GdSb$_{17}$As$_6$S$_{36}$ in P1 / r2SCAN+rVV10 (remark: the magnetic order is undecided) / maximum on-site magnetic moment 6.98 Bohr magnetons / net magnetization 0.06 T / min(E$_{non}$-FM) − E$_{FM}$ 0.0 meV per magnetic atom
GdMg3Be(BF4)7F4 in P1 / r2SCAN+rVV10 (remark: the magnetic order is undecided) / maximum on-site magnetic moment 6.85 Bohr magnetons / net magnetization 0.17 T / min(E$_{non}$-FM) − E$_{FM}$ 0.0 meV per magnetic atom
CoY in Pnma / DFT-r2SCAN / maximum on-site magnetic moment 1.48 Bohr magnetons / net magnetization 0.00 T / magnitude of the spin polarization at the Fermi level 0.00 % / min(E$_{non}$-FM) − E$_{FM}$ -32 meV per magnetic atom; vs experimental value: CoY (amorphous): saturation moment per atom = 0.3 μB (film, 4.2 K)
Np4Tc7Ge6 in Im-3m / DFT-r2SCAN / maximum on-site magnetic moment 2.88 Bohr magnetons / net magnetization 0.32 T / magnitude of the spin polarization at the Fermi level 44 % / min(E$_{non}$-FM) − E$_{FM}$ 67 meV per magnetic atom
AgZn23O24 in C2/m / r2SCANh (remark: the magnetic order is undecided) / maximum on-site magnetic moment 0.45 Bohr magnetons / net magnetization 0.02 T
Ga$_3$FeZn$_8$O$_9$N$_3$ in P1 / DFT-r2SCAN (remark: the magnetic order is undecided) / maximum on-site magnetic moment 3.25 Bohr magnetons / min(E$_{non}$-FM) − E$_{FM}$ -3 meV per magnetic atom
Fe$_2$Nb$_2$GeSi in Pmc2$_1$ / DFT-r2SCAN / maximum on-site magnetic moment 2.50 Bohr magnetons / net magnetization 0.00 T / magnitude of the spin polarization at the Fermi level 0.00 % / min(E$_{non}$-FM) − E$_{FM}$ -50 meV per magnetic atom
SnAl$_5$Mn$_4$ in P4/nmm / DFT-r2SCAN / maximum on-site magnetic moment 3.16 Bohr magnetons / net magnetization 0.00 T / magnitude of the spin polarization at the Fermi level 0.00 % / min(E$_{non}$-FM) − E$_{FM}$ -29 meV per magnetic atom
Sn$_2$MnO$_5$ in Cc / DFT-HSE06 / maximum on-site magnetic moment 4.05 Bohr magnetons / net magnetization 0.00 T / min(E$_{non}$-FM) − E$_{FM}$ -10 meV per magnetic atom
trigonal NiTiTeO₆ in P312 / DFT-HSE06 / maximum on-site magnetic moment 1.77 Bohr magnetons / net magnetization 0.00 T / min(E$_{non}$-FM) − E$_{FM}$ -4 meV per magnetic atom
AuPt$_7$Cu$_6$Ca$_2$O$_{24}$ in P$\bar{1}$ / DFT-HSE06 / maximum on-site magnetic moment 0.73 Bohr magnetons / net magnetization 0.00 T
Os$_4$Y$_5$Sr$_7$O$_{24}$ in P1 / DFT-r2SCAN / maximum on-site magnetic moment 1.27 Bohr magnetons / net magnetization 0.00 T / magnitude of the spin polarization at the Fermi level 2 % / min(E$_{non}$-FM) − E$_{FM}$ -18 meV per magnetic atom
Re$_2$MoRuNi$_2$O$_{11}$F in Amm2 / DFT-r2SCAN / maximum on-site magnetic moment 1.59 Bohr magnetons / net magnetization 0.18 T / magnitude of the spin polarization at the Fermi level 100 % / min(E$_{non}$-FM) − E$_{FM}$ 16 meV per magnetic atom
Pt$_5$Fe$_3$Mn in Cm / DFT-r2SCAN / maximum on-site magnetic moment 3.88 Bohr magnetons / net magnetization 1.35 T / magnitude of the spin polarization at the Fermi level 28 % / min(E$_{non}$-FM) − E$_{FM}$ 6 meV per magnetic atom
ReLaBa$_2$O$_6$ in P$\bar{1}$ / DFT-r2SCAN (remark: the magnetic order is undecided) / maximum on-site magnetic moment 0.85 Bohr magnetons / net magnetization 0.00 T / magnitude of the spin polarization at the Fermi level 0.00 %
Mo$_3$O$_8$ in P2$_1$/m / r2SCAN+U / maximum on-site magnetic moment 1.08 Bohr magnetons / net magnetization 0.08 T